formula, symmetry, functional, E − E(I-4 ordering) [meV per atom]
CdHgZn2S4, Fmm2, Stillinger-Weber (force field), 5.792